DFT results

Calculations on the point defect Sb_N in wurtzite gallium mononitride (spin-1 center in the +2 charge state, symmetry close to C1) with DFT-HSE06 (remark: the ground state is unsure) yield a total net spin on gallium atoms of 0.31 electrons, a total net spin on nitrogen atoms of 0.87 electrons and a total net spin on antimony atoms of 0.83 electrons. With DFT-HSE06, we obtain for a nearest-neighbor V_Ga–V_P pair in zincblende gallium monophosphide in F-43m (charge state +2, S = 1, approximately Cs symmetry) a total net spin on gallium atoms of 0.19 electrons and a total net spin on phosphorus atoms of 1.81 electrons. With DFT-HSE06, we obtain for interstitial N in InGaZnO4 in P2/m (Ga and Zn ordered in rows, charge +2, spin 1/2, about Cs symmetry) a total net spin on gallium atoms of 0.00 electrons, a total net spin on indium atoms of 0.01 electrons, a total net spin on nitrogen atoms of 0.68 electrons, a total net spin on oxygen atoms of 0.31 electrons and a total net spin on zinc atoms of 0.01 electrons. With r²SCAN on HSE06 geometries, we obtain for a nearest-neighbor Ga_Si–H_i pair in α-quartz silicon(IV) oxide in P3221 (spin-1/2 center with charge -1 and roughly C1 symmetry) (remark: this charge is never the stable one) a total net spin on gallium atoms of 0.55 electrons, a total net spin on hydrogen atoms of 0.00 electrons, a total net spin on oxygen atoms of 0.43 electrons and a total net spin on silicon atoms of 0.02 electrons.